Computed values

We ran rVV10 on triclinic C16H14IN3S2 [P1] (remark: doubtful) and found that its hole effective mass (harmonic mean over directions) is 6.033 m_0. We ran DFT (PBEsol) on tetragonal B2 O7 Pb2 Si1 [P-421m] (on the lattice of Ca2B2SiO7) and found that its hole effective mass (harmonic mean over directions) is 5.756 m_0. When monoclinic AsSe (arsenic monoselenide) [P21/c] (at 2 GPa) is calculated with r²SCAN+D3(BJ), the hole effective mass (harmonic mean over directions) is 0.670 m_0. We ran r²SCAN+D3(BJ) on TiPt2S6 [R-3] (at 6 GPa) and found that its hole effective mass (harmonic mean over directions) is 0.416 m_0. We ran r²SCAN+rVV10 on orthorhombic C2 N2 Te3 [Pnma] (at 1 GPa) and found that its hole effective mass (harmonic mean over directions) is 0.712 m_0. We ran WC on monoclinic Hf1 Li2 S1 Se2 [C2/m] and found that its hole effective mass (harmonic mean over directions) is 0.630 m_0. We ran HSE06+D3(BJ) on monoclinic carbon tetrabromide [C2/c] (at 6 GPa) (remark: doubtful) and found that its hole effective mass (harmonic mean over directions) is 0.924 m_0. When triclinic C18H4Cl4As4S4 [P-1] (+3% uniaxial strain along [001]) is calculated with rVV10 (remark: doubtful), the hole effective mass (harmonic mean over directions) is 2.624 m_0. When defect chalcopyrite HgIn2Te4 is calculated with DFT (PBEsol), the hole effective mass (harmonic mean over directions) is 0.115 m_0. When rhombohedral F1 I1 Te1 Zr1 [R3m] (on the lattice of ZrTeHI) is calculated with r²SCAN+D3(BJ), the hole effective mass (harmonic mean over directions) is 0.512 m_0, the arithmetic mean of the Voigt and Reuss shear moduli is 23.83 GPa, the isotropic Young's modulus in the Voigt–Reuss–Hill (VRH) scheme is 63.19 GPa, the stiffness matrix element C11 is 161.2 GPa and the stiffness matrix element C12 is 81.81 GPa. When tetragonal Br5 Cl1 Cs2 Ti1 [I4mm] is calculated with DFT (PBEsol) (remark: doubtful), the hole effective mass (harmonic mean over directions) is 1.147 m_0. We ran r2SCAN meta-GGA on In2Si2O7 [C2/m] (-0.8% uniaxial strain along [001]) (remark: doubtful) and found that its hole effective mass (harmonic mean over directions) is 2.245 m_0. When orthorhombic Ag1 C1 N1 Se1 [Pnnm] (-1.2% biaxial strain in the (010) plane) is calculated with r2SCAN meta-GGA, the hole effective mass (harmonic mean over directions) is 0.701 m_0, the energy relative to the unstrained structure is 0.835 meV atom⁻¹ and the average in-plane stress (tensile positive) is -0.412 GPa. When carbon dioxide phase III (at 4 GPa) is calculated with rVV10 (remark: doubtful: two programs disagree under rVV10), the hole effective mass (harmonic mean over directions) is 2.175 m_0. We ran r2SCAN meta-GGA on ThOF2 [Pmmn] and found that its hole effective mass (harmonic mean over directions) is 1.036 m_0. When tetragonal Pb2 Sn1 Sr1 Te4 [P4/mmm] (+0.75% shear strain between [110] and [001]) is calculated with DFT (PBEsol), the hole effective mass (harmonic mean over directions) is 0.136 m_0, the energy relative to the unstrained structure is 0.074 meV atom⁻¹ and the shear stress is 0.089 GPa. We ran AM05 on tetragonal Sr1 Te3 [P-421m] (remark: doubtful: this method may have relaxed the cell to another structure than the given one) and found that its hole effective mass (harmonic mean over directions) is 0.215 m_0, its arithmetic mean of the Voigt and Reuss shear moduli is 24.51 GPa, its isotropic Young's modulus in the Voigt–Reuss–Hill (VRH) scheme is 56.93 GPa, its stiffness matrix element C11 is 45.02 GPa and its stiffness matrix element C12 is 20.40 GPa. When triclinic C5H4N2O3S2 [P-1] (at 1 GPa) is calculated with r²SCAN+rVV10, the hole effective mass (harmonic mean over directions) is 1.643 m_0. When rhombohedral B2 O6 Sn1 Zr1 [R-3] is calculated with r2SCAN meta-GGA, the hole effective mass (harmonic mean over directions) is 1.357 m_0. We ran DFT (PBEsol) on AlSbSSe3 [P1] (remark: doubtful) and found that its hole effective mass (harmonic mean over directions) is 0.819 m_0. When CdHgZn3Se5 [Imm2] (+2% biaxial strain in the (001) plane) is calculated with DFT (PBEsol), the hole effective mass (harmonic mean over directions) is 0.123 m_0, the energy relative to the unstrained structure is 3.351 meV atom⁻¹ and the average in-plane stress (tensile positive) is 1.132 GPa. When orthorhombic O12 Sn3 Sr1 Ti4 [Amm2] (-1.5% uniaxial strain along [010]) is calculated with SG4 (remark: doubtful), the hole effective mass (harmonic mean over directions) is 0.848 m_0. We ran rVV10 on triclinic C8H6IN [P-1] and found that its hole effective mass (harmonic mean over directions) is 1.599 m_0, its arithmetic mean of the Voigt and Reuss shear moduli is 4.34 GPa, its isotropic Young's modulus in the Voigt–Reuss–Hill (VRH) scheme is 11.65 GPa and its VRH Poisson's ratio is 0.341. When triclinic C30H36Br2N2O4 [P-1] (at 0.5 GPa) is calculated with r²SCAN+D3(BJ) (remark: doubtful: two programs disagree under rVV10), the hole effective mass (harmonic mean over directions) is 2.914 m_0. We ran mBJ on cubic H6 Pd1 Rb2 [Fm-3m] (+1% biaxial strain in the (001) plane, other dimensions held) (remark: doubtful) and found that its hole effective mass (harmonic mean over directions) is 4.667 m_0. We ran r2SCAN meta-GGA on triclinic In1 P1 S3 Se1 [P1] and found that its hole effective mass (harmonic mean over directions) is 0.817 m_0, its arithmetic mean of the Voigt and Reuss shear moduli is 12.71 GPa, its isotropic Young's modulus in the Voigt–Reuss–Hill (VRH) scheme is 31.86 GPa, its VRH Poisson's ratio is 0.253 and its longitudinal wave velocity of the polycrystalline aggregate is 3.349 km s⁻¹. When orthorhombic Br1 Cl3 Fr3 Na1 [Amm2] is calculated with mBEEF (remark: doubtful), the hole effective mass (harmonic mean over directions) is 1.778 m_0. We ran LAK on tetragonal Mn4 Si7 [P-4c2] (+1.6% uniaxial strain along [001]) (remark: doubtful) and found that its hole effective mass (harmonic mean over directions) is 2.557 m_0. We ran MS0 on hexagonal AsCl5 (arsenic pentachloride) [P63/mmc] (on the lattice of SbCl5) (remark: doubtful) and found that its hole effective mass (harmonic mean over directions) is 5.671 m_0. When rutile SnO2 [P42/mnm] (-1.5% biaxial strain in the (100) plane) is calculated with DFT (PBEsol), the hole effective mass (harmonic mean over directions) is 1.662 m_0, the energy relative to the unstrained structure is 4.588 meV atom⁻¹ and the average in-plane stress (tensile positive) is -3.838 GPa. When trigonal C1 F2 N2 Sr2 [P-3m1] is calculated with rSCAN (remark: doubtful), the hole effective mass (harmonic mean over directions) is 6.339 m_0. We ran r2SCAN meta-GGA on trigonal Cs1 F6 Mg1 Sc1 [P312] and found that its hole effective mass (harmonic mean over directions) is 2.006 m_0.